crystal, symmetry, system, functional, electron affinity [eV]
BeI3Rb, C2/m, "(001) facet, film thickness 12.0 Å", r²SCAN, 1.3